rev-vdW-DF2 gives a neutral S-on-C antisite defect (S<sub>C</sub>) (next to 6 Zr) in trigonal HfZrCS in P-3m1, trigonal (32-atom cell, from the pure elements) (remark: doubtful: it includes the strain energy of another functional's geometry) a ΔE<sub>f</sub> of 0.01 eV.

DFT (PBEsol) predicts that monoclinic MgZn<sub>3</sub>SeTe<sub>3</sub> in Cm, monoclinic (remark: without LO-TO splitting) has a highest optical phonon frequency at Γ of 287 1/cm.

DFT (r2SCAN) predicts that the (010) monoclinic Ga<sub>5</sub>NPAs<sub>3</sub> surface in Cm, monoclinic (3.8 Å film) has an electron affinity of 3.41 eV.

DFT (r2SCAN) predicts that the (100) surface of In3Al2P4As in C2 (13.6 Å film) has a ⟨d<sub>NN</sub>⟩ of 2.417 angstrom, a z<sub>max</sub> − z<sub>min</sub> of the slab's atomic positions of 12.76 angstrom and a minimum atomic pair distance r<sub>min</sub> of 2.222 angstrom.

hybrid DFT (HSE06) gives rhombohedral LiSr<sub>3</sub>Be<sub>3</sub>B<sub>3</sub>O<sub>9</sub>F<sub>4</sub> in R3m, rhombohedral a calculated largest eigenvalue gap in the neighborhood of the Fermi level of 6.817 eV and a calculated occupied-unoccupied gap of 6.817 eV.

MACE-MPA-0+D3(BJ) (machine-learned potential) predicts that an atomically thin sheet of CdCl2-type nickel dioxide (2 layers) has a cleaving energy of 0.33 J/m^2.

PET-OMat-S (machine-learned potential) gives orthorhombic HfTiIr<sub>4</sub>Ga<sub>2</sub> in Cmmm, orthorhombic a formation energy of -0.79 eV atom⁻¹.

hybrid DFT (HSE06) predicts that a S-on-O substitution (S<sub>O</sub>) (site 2 of 3) in orthorhombic Ba<sub>2</sub>Sc<sub>2</sub>O<sub>5</sub> in Pbam, orthorhombic (1 in 20) has an a of 5.975 angstrom, a b of 11.75 angstrom, a c of 4.139 angstrom, an average nearest-neighbor distance at the 2-coordinate dopant site of 2.416 angstrom and a relative change in volume per atom of 3.690 %.